First-principles data

Task: estimate the LDA result for Ba4Zr3Se10 (I4/mmm) (remark: doubtful: the gap is so narrow that the bands may be crossed or inverted).
Answer: calculated band gap 0.02 eV

Task: estimate the HSE06+D3 result for C16H4Br4N4 (P-1) (under biaxial strain of +3.6% in the (100) plane, other dimensions fixed).
Answer: calculated band gap 2.40 eV